Calculations on Ir diffusing by the vacancy mechanism in niobium nitride [P-6m2] (substituting for N, as a complex with a vacant N site) with optB86b-vdW on r²SCAN geometries (remark: the same calculation in r2SCAN missed its lab check) yield an activation energy of diffusion at a fixed vacancy concentration of 2.19 eV.
With HSE06 hybrid DFT, we obtain for the C-B pair (CSi–BSi) in β-silicon nitride [P6_3/m] (net magnetization 2 μB (q = +1), 1 μB (q = 0), metastable geometry for q = +1) (remark: such energies were too low in their lab check) a vertical emission energy if radiative (electron capture at charge +1) of 4.43 eV and a vertical photoionization energy (hole release from charge +1) of 1.34 eV.
With r²SCAN-D4/SMD//B3LYP-D4, we obtain for the breaking of the Mo-O bond in a cluster model of MoO3, MoO2(OH)-OMoO2OH, on reaction with Cl⁻ in the aqueous phase (explicit solvation by 3 further H2O, 1 mol dm⁻³ etchant, mechanism in which the metal first coordinates the new ligand) (remark: this method missed its lab check; the vibrations don't confirm a saddle; the metal has fewer neighbors than in many solids, so may react far more easily than its film; the metal may hold too few waters; ωB97M-V's barriers on metals are below measured ones; forms with a further bridge, which can be much lower, were left out) a Gibbs energy barrier at 25 °C (largest rise from the reactants or any minimum reached first) of 29.3 kJ/mol and a log10 of the Eyring rate per bond in s⁻¹ (25 °C, 1 mol/L of etchant) of 7.7.
Calculations on F⁻ attack on the Si-Si bond of Si(OH)3-Si(OH)3 in aqueous solution (silicon cluster model) (microsolvated by 3 extra waters, 1 mol/L etchant, associative route) with ωB97M-V/C-PCM//B3LYP-D4 (remark: this method missed its lab check; the change with temperature is unreliable) yield a log10 of the Eyring rate per bond in s⁻¹ (80 °C, 1 mol/L of etchant) of 3.2.
With LAK on r²SCAN geometries, we obtain for a Zn atom (bonded to 4 O at 1.99 to 2.14 Å) in a-GaZnO (Ga:Zn = 1:5) (non-defective cell, melt-quench realization 5) (remark: such values missed their lab check; a learned potential made the glass) a quadrupole coupling C_Q of ⁶⁷Zn of 19.9 MHz.
Calculations on the reaction Cl* + H* → HCl(g) (recombinative desorption) at the two atoms of one dimer (Ge-Cl and Ge-H) on otherwise clean Si(001)-2×1, with its top three layers of Ge (2.36 nm² surface cell) with r²SCAN+rVV10 yield a zero-point correction to the activation barrier of -0.08 eV.
Calculations on an Al atom (in C3H8AlO2; bonded to 2 O, and to 2 O of the surface) of the adsorbed product of the step O-AlMe(OiPr)* + H2O → O-Al(OH)(OiPr)* + CH4 (earlier: AlMe2(OiPr) monomer binds at O-H and loses Me as CH4) on hydroxylated monoclinic HfO2(-111) surface (2.3 terminal OH/nm², 2.3 bridging OH/nm²) (adsorbate coverage of 0.76 per nm²) with HSE06 ΔSCF on r²SCAN+rVV10 geometries (remark: its lab check passed, but had no case like this; its calibration, in a metal, may not carry over; the product may have lower forms) yield a core-level Al 2p3/2 binding energy (from the vacuum level of the adsorbate-free surface, calibrated to one measured line) of 78.95 eV.
Calculations on AlClI2 adsorbate on Al/Cu-terminated η2-CuAl(001) slab (axes b < c < a) with optB88-vdW//rev-vdW-DF2 (remark: the same calculation in rev-vdW-DF2 missed its lab check on binding energies) yield a harmonic free energy of adsorption at 10 Pa (200 °C) of -1.17 eV, a harmonic free energy of adsorption at 10 Pa (300 °C) of -0.90 eV and a harmonic free energy of adsorption at 10 Pa (400 °C) of -0.64 eV.
With r2SCAN meta-GGA, we obtain for an In atom (bonded to 5 O; 3.41 Å from the defect) at an O vacancy with one H 2.7 Å away (charge -1; as H on metal; the missing O was bonded to 3 In and 1 Zn; the metals nearest to the vacant site are In at 1.5 Å, In at 2.1 Å, Zn at 2.2 Å, In at 2.4 Å and In at 3.7 Å) in amorphous In-Zn oxide (In:Zn = 2:1) (remark: not checked against measurements; a learned potential made the glass; it may ionize in a larger cell; metals trap two of the electrons, and in HSE06 such forms are almost never as stable as charge +1; without the cell's charged background, about 0.2 eV higher per unit of positive charge; with the core hole its sign may differ) an initial-state In 1s binding-energy shift (relative to its element's mean in the defect-free film) of -0.32 eV and an initial-state In 1s binding-energy shift (relative to the same atom without the defect) of 0.02 eV.
Calculations on the electrode reaction [TiOCl2(H2O)3](aq) + e⁻ → [TiCl2(OH)2(H2O)2]⁻(aq) with ωB97M-V/SMD//B3LYP-D4 with no outer waters and a literature proton hydration energy (remark: this method missed its lab check; the method's mean absolute error on like measurements is 0.49 V; a structure keeps a stray imaginary mode) yield a standard reduction potential vs SHE of -0.13 V.
Calculations on NaCl-type MgO supercell (16 f.u.) with 2 Al substituting for Mg and 2 N substituting for O (lowest arrangement found, stress-free, space group Fmmm) with DD-PBE0 on r²SCAN+rVV10 geometries (remark: not checked against measurements) yield a theoretical band gap of 6.43 eV.
With HSE06 ΔSCF, we obtain for an O atom (bonded to 3 Hf at 2.03 to 2.18 Å; 3.8 Å from the defect's centre; 3.9 Å into the amorphous HfO2 from the interface) at an O vacancy (charge -2; 0.5 Å into the amorphous HfO2 from the interface) in a stack of a-HfO2/a-Al2O3 stack (remark: atoms' shifts narrowly missed their lab check; one small model of the interface; includes a wider rearrangement of the stack) a core-level O 1s binding-energy shift (relative to the mean line inside the amorphous HfO2 without the defect) of -0.44 eV.
With LAK on r²SCAN geometries, we obtain for a Ga atom (bonded to 4 O at 1.83 to 1.86 Å) in a-InGaO (In:Ga = 1:5) (non-defective cell, melt-quench realization 4) (remark: such values missed their lab check; a learned potential made the glass; the sign means little, as η is near 1) a quadrupole coupling C_Q of ⁷¹Ga of 14.7 MHz.
With r²SCAN+rVV10 with HSE06 band edges, we obtain for a Na-on-Al substitution (NaAl) in ordered Ga0.5Al0.5Sb [P-4m2] (ordered alloy, at the chemical-potential limit that minimizes the defect formation energy, μ_Na = -0.88 eV and μ_Al = -0.48 eV referenced to the elements) (remark: not checked against measurements) a formation energy with Fermi level at valence band top (charge 0) of 2.79 eV, a formation energy with Fermi level at valence band top (charge -1) of 2.87 eV, a formation energy with Fermi level at valence band top (charge -2) of 3.29 eV and a formation energy with Fermi level in mid gap of 2.20 eV.
With RPBE//r²SCAN+rVV10, we obtain for the reaction La(PF3)* + PF3(g) → La(PF3)2* at a top La atom (originally bonded to 8 Cl) on LaCl3 surface with (10-10) orientation (1.96 nm² surface cell) (remark: not checked against measurements; a state may be metastable) a reaction energy of the ligand's uptake of 1.26 eV.
With r²SCAN+rVV10, we obtain for a free-standing (010) film of 6 cation layers cut from non-polar orthorhombic (Pbcn) ZrO2 (indexed on a 5.0 × 5.6 × 5.2 Å cell, bare) (remark: not checked against measurements; the Pbcn crystal isn't quite a minimum; it may have no barrier to the lower form; only metastable; the k-mesh can miss a band edge) an ionisation energy (mean of both faces) of 4.52 eV, an electron affinity (mean of both faces) of 1.32 eV and a theoretical band gap (counting any surface states) of 3.20 eV.
With PBEsol on HSE06 geometries, we obtain for an O vacancy (charge +1; spin moment 1 μB; 1.5 Å into the amorphous HfO2 from the SiO2/HfO2 interface nearest the channel's upper face; nearest its centre are Hf at 2.0 Å, Hf at 2.1 Å and Hf at 2.1 Å) in a stack of film of HfO2 on SiO2-covered Si(110) (remark: atoms' shifts narrowly missed their lab check; one small model of the interface) an initial-state Hf 4f binding-energy shift caused by the defect (one atom 2.0 Å from the defect's centre) of 0.33 eV, an initial-state Hf 4f binding-energy shift caused by the defect (one atom 2.1 Å from the defect's centre, the lower in value of 2 sorts there) of 0.11 eV, an initial-state Hf 4f binding-energy shift caused by the defect (one atom 2.1 Å from the defect's centre, the higher in value of 2 sorts there) of 0.54 eV, an initial-state O 1s binding-energy shift caused by the defect (one atom 2.3 Å from the defect's centre) of 0.90 eV, an initial-state O 1s binding-energy shift caused by the defect (one atom 2.5 Å from the defect's centre, the lower in value of 2 sorts there) of 0.24 eV and an initial-state O 1s binding-energy shift caused by the defect (one atom 2.5 Å from the defect's centre, the higher in value of 2 sorts there) of 0.30 eV.
Calculations on the wet-etch reaction in which aqueous HF2⁻ breaks the Ge-Ge bond of germanium modeled as a Ge(GeH3)(OH)2-GeH3 cluster (microsolvated by 4 extra waters, 1 mol/L etchant, associative route) with LC-ωPBE-D3(BJ)/SMD//B3LYP-D4 (remark: this method missed its lab check; the change with temperature is unreliable; ωB97M-V's barriers for Ge and SiGe are far above those from measured etch rates) yield a log10 of the Eyring rate per bond in s⁻¹ (80 °C, 1 mol/L of etchant) of -7.9.
Calculations on bare Ir(100) following oxygen adsorption, 6.8 × 10¹⁴ cm⁻² O added (1.18 nm² surface cell) with r²SCAN+rVV10 (remark: this method missed its lab check on level shifts) yield a work function of 6.42 eV and a change in work function from the unmodified surface of 0.68 eV.
With r²SCAN-D4/SMD//B3LYP-D4 with no outer waters, we obtain for the aqueous conversion of [Sr(C2H7O7P2)(H2O)7]⁺ (capped square antiprismatic, singlet, ligand bound by 2 phosphoryl O, protonated at alcohol O and phosphoryl O ×3) to [Sr(C2H7O7P2)(H2O)4]⁺ (pentagonal bipyramidal, singlet, ligand bound by 1 alcohol OH and 2 phosphoryl O, protonated at coordinated alcohol O and phosphoryl O ×3) (balanced by liquid water; ligand, in any protonation state: 1-hydroxyethane-1,1-diphosphonate) (remark: not checked against measurements) a standard Gibbs energy change at 25 °C of -11.5 kJ/mol.
Calculations on aqueous-phase [Zn(CH2N5)2(OH)(H2O)]− (distorted tetrahedral, singlet, ligand bound by 2 ring N; ligand, in any protonation state: 5-aminotetrazolate) with B3LYP-D4/C-PCM with no outer waters yield a shortest bond length from Zn to the ligand's ring N of 2.002 Å, a longest bond length from Zn to the ligand's ring N of 2.012 Å, a bond length from Zn to hydroxide of 1.899 Å and a bond length from Zn to water of 2.162 Å.
With TASK on r²SCAN+rVV10 geometries, we obtain for 2H-stacked MoTe2 (P63/mmc) in which antimony substitutes for 1% of the tellurium atoms (impurity density 2.6×10²⁰ cm⁻³) (bulk layered structure, periodically repeated neutral impurities, r2SCAN+rVV10 lattice of the pure host, spin-orbit coupling not included) (remark: the same calculation in HSE06 missed its lab check; the mass is rough, as the band is strongly mixed; the sampled k-points may miss some valleys) an optical effective mass of the holes of 1.14 m_e and a unscreened plasma energy of 0.561 eV.
With RPBE//rev-vdW-DF2, we obtain for adsorbed CH3O on Ru(0001) with preadsorbed CO at 9.8 per nm² (surface cell area 1.02 nm²) (remark: the same calculation in rev-vdW-DF2 missed its lab check on clean surfaces) a formation energy (against CH4(g), H2O(g) and H2(g)) of 1.47 eV and a change in adsorption energy from the clean surface (positive if weaker) of 0.29 eV.
With PBEsol + Kubo-Greenwood, we obtain for tungsten atoms randomly occupying aluminum lattice sites in aluminum [Fm-3m] (mean over directions with stationary atoms, 5.8 defects for every 100 sites of the host lattice) a residual resistivity of 42.8 μΩ cm and a residual resistivity per defect concentration of 7.4 μΩ cm per % of sites.